DFT results

crystal & space group & system & functional & remark & result & expt. \\
\hline
Cu$_{11}$Mn$_{13}$O$_{32}$ & R32 & - & r2SCAN+U & - & formation energy per atom -1.50 eV per atom & - \\
Mn$_{3}$Si$_{2}$Se$_{6}$ & P-31c & - & r²SCAN & - & density 4.66 g/cm^3; energy relative to the most stable decomposition products 7 meV per atom; energy of cohesion 3.83 eV per atom & - \\
Zr3GeN2 & P63/mmc & - & r²SCAN & - & current spin polarization P (majority minus minority) 0.00 %; lowest plasma frequency ω$_{p}$ along any direction 3.91 eV; ħω_p (largest principal component) 4.22 eV; ρ × λ 16.8 10⁻¹⁶ Ω m²; ρλ along the best axis 15.6 10⁻¹⁶ Ω m²; (ρλ)_max (worst axis) 19.7 10⁻¹⁶ Ω m² & - \\
Sr$_{3}$TiVO$_{7}$ & I4mm & - & r2SCAN+U & - & shear modulus 86 GPa; elastic modulus 216 GPa & - \\
ordered Hf$_{0.5}$Zr$_{0.5}$Se$_{0.5}$S$_{2.5}$ & Pm & - & r2SCAN+D4 & - & density 4.91 g/cm^3; energy relative to the most stable decomposition products 13 meV per atom & - \\
NaMg9Al3 & C2/m & - & r2SCAN, with independent particles & - & k (film, λ = 365 nm) 3.31; optical constant n of the film at a wavelength of 365 nm 0.56 & - \\
Y$_{2}$ScTe$_{4}$ & C2/m & - & r²SCAN & the magnetic order is undecided & highest magnetic moment on any atom 0.30 μB; volume magnetization μ$_{0M}$ 0.00 T; absolute DOS spin polarization at E$_{F}$ 0.00 %; energy advantage of parallel spin alignment over the best alternative arrangement -5 meV per magnetic atom & - \\
Sc$_{2}$Pd & Fd-3m & - & r²SCAN & - & density 5.41 g/cm^3; energy relative to the most stable decomposition products -50 meV per atom; energy of cohesion 4.71 eV per atom; N(E$_{F}$) 0.73 per eV per atom & - \\
Ni & - & - & phonons alone in PBEsol, with the spins held in order, at 300 K & - & phonon-limited electron mean free path at room temperature 70.7 nm; ρ$_{ph}$(300 K) 1.68 μΩ cm & resistivity = 6.9 μΩ cm (bulk) \\
CaZnSn & P6$_{3}$mc & - & r²SCAN & - & second-highest principal plasma energy divided by the highest 1; integrated solar absorptance A$_{sol}$ of an optically flat surface 46 %; T$_{vis}$ (daylight, 10 nm thick film) 8 %; localized surface plasmon resonance quality factor −ε$_{1}$/ε$_{2}$ at 800 nm 0.00; reflectance at 800 nm 51 %; polarization-dependent reflectance difference (800 nm) 3 points & - \\
tetradymite-type Sb$_{2}$Te$_{2}$Se & - & - & r2SCAN+rVV10 & - & formation energy per atom -0.20 eV per atom & - \\
tetragonal PbTiO$_{3}$ & P4mm & - & G0W0 with spin-orbit coupling & - & computed band gap 3.48 eV & - \\
CaCu$_{3}$Zn$_{2}$ & Cmmm & - & r²SCAN & - & formation energy per atom -0.20 eV per atom & - \\
AlTe & R3m & - & r2SCAN+D4 & - & r2SCAN-BTE κ$_{l}$ ∥ a at room temperature 25.10 W m⁻¹ K⁻¹; b-axis κ$_{l}$ at room temperature obtained by solving the BTE with the r²SCAN functional 25.10 W m⁻¹ K⁻¹; c-axis phonon thermal conductivity κ$_{ph}$ at room temperature (Boltzmann transport equation, r²SCAN meta-GGA) 1.32 W m⁻¹ K⁻¹; four-phonon contribution to the total scattering rate of heat-carrying phonons at room temperature (BTE, r2SCAN) 15.0 %; thermal-conductivity-weighted median phonon mean free path at room temperature from r2SCAN BTE calculations 104.9 nm; average LTC at room temperature excluding isotope scattering, from r2SCAN Boltzmann transport calculations 19.44 W m⁻¹ K⁻¹ & - \\
Cr$_{4}$SnSe$_{8}$ & F-43m & - & Boltzmann equation in r2SCAN & without scattering by electrons or spins; metallic, and in good metals electrons carry most of the heat; the lattice part leaves out scattering by electrons, so may be too high & max-to-min anisotropy ratio of the phonon thermal conductivity at room temperature from r²SCAN BTE calculations 1.00; lowest directional κ$_{L}$ at room temperature (r2SCAN, phonon BTE) 6.98 W m⁻¹ K⁻¹; average lattice thermal conductivity at room temperature (r2SCAN) 6.98 W m⁻¹ K⁻¹ & - \\
K$_{2}$PdF$_{5}$ & P4/mmm & - & HSE & - & Δn at 193 nm (HSE06 bands) 1.017; HSE06 refractive index at 193 nm 2.02 & - \\
Fe2SiSe4 & Pnma & - & r²SCAN & - & thermal-conductivity-weighted median phonon mean free path at room temperature from r2SCAN BTE calculations 21.4 nm; four-phonon contribution to the total scattering rate of heat-carrying phonons at room temperature (BTE, r2SCAN) 6.2 %; fraction of bulk lattice thermal conductivity retained at a grain size of 50 nm at room temperature (r2SCAN) 68.8 % & - \\
orthorhombic ZnSiN2 & Pna21 & - & r²SCAN & - & max. principal κ$_{L}$ (300 K, BTE, r2SCAN) 60.29 W m⁻¹ K⁻¹ & - \\
ErUPt$_{6}$ & P4/mmm & (113) surface & r2SCAN+rVV10 & - & surface energy 2.20 J/m^2 & - \\
Ni$_{19}$Ge$_{12}$ & C2 & - & r²SCAN & - & shear modulus 62 GPa; elastic modulus 167 GPa & - \\
Sc$_{2}$RhAl & Fm-3m & (110) surface & r²SCAN & - & surface energy 1.30 J/m^2 & - \\
Na2ZnSiO4 & Pc & - & r²SCAN & - & density 3.39 g/cm^3; energy relative to the most stable decomposition products -19 meV per atom; energy of cohesion 4.79 eV per atom & density = 3.4 g/cm³ (single crystal) \\
LiZn$_{2}$InS$_{4}$ & I-42m & - & r2SCAN+rVV10 & - & max. principal κ$_{L}$ (300 K, BTE, r2SCAN) 13.16 W m⁻¹ K⁻¹ & - \\
Sr$_{2}$Zn(OH)$_{6}$ & P2$_{1}$/c & - & r2SCAN+rVV10 & - & formation energy per atom -1.80 eV per atom & - \\